First-principles data

Crystal & Space group & Theory & Result \\
\hline
Ti3Ni2Si4 & C2/m & r2SCAN & worst-axis resistivity scaling figure of merit ρ0 × λ 31.7 ×10⁻¹⁶ Ω m² \\
ScHf3Ni4 & Pm & r2SCAN & free-carrier plasma energy without interband screening 3.13 eV; lowest principal unscreened plasma frequency 2.99 eV; lowest plasmon energy 16.11 eV; solar absorptance of an opaque sample 42 %; T_vis of a 10 nm film 23 %; width of the hyperbolic region 0.00 eV \\